Computed values

AgAu2In2 (P-3m1) by mBEEF → enthalpy of formation -0.27 eV per atom
Pt2MgGa (P4/mmm) by PET-OMat-S (machine-learned potential) → enthalpy of formation -0.72 eV per atom
MgBa2F6 (I4/mmm) by GGA-PBEsol → enthalpy of formation -3.77 eV per atom
ZrBe5 (P6/mmm) by RPA@r2SCAN → enthalpy of formation -0.26 eV per atom
NiIrMo2 (P4/mmm) by RPA@r2SCAN → enthalpy of formation -0.13 eV per atom
BiAl2Ga2Sb3 (C2) by r2SCAN+rVV10 → enthalpy of formation -0.16 eV per atom
Ir3WTi4 (I4/mmm) by OFR2 (remark: doubtful: it includes the strain energy of another functional's geometry) → enthalpy of formation -0.77 eV per atom
NiHfSi (P4/nmm) by N12 → enthalpy of formation -1.04 eV per atom
MnPdCuGe2 (I-4m2) by N12 → enthalpy of formation -0.02 eV per atom
ZnCu2SiSe2Te2 (Fmm2) by HSE06 → enthalpy of formation -0.41 eV per atom
SiGe4 (R3m) by OFR2 (remark: doubtful: it includes the strain energy of another functional's geometry) → enthalpy of formation 0.01 eV per atom
Mg5S4Te (R3m) by HSE06 (remark: doubtful: it includes the strain energy of another functional's geometry) → enthalpy of formation -1.40 eV per atom
NaHSe (Amm2) by HSE06 (remark: doubtful: it includes the strain energy of another functional's geometry) → enthalpy of formation -0.62 eV per atom; vs experiment: NaHSe (II, R-3m): formation enthalpy = -27.8 kcal/mol
MgZn2Se3 (P-3m1) by GGA-PBEsol → enthalpy of formation -0.68 eV per atom
Sr3Ra3S2O4 (P-1) by r²SCAN → enthalpy of formation -2.48 eV per atom
Mn6SiGe2 (P-62m) by HSE06 (remark: doubtful) → enthalpy of formation -0.06 eV per atom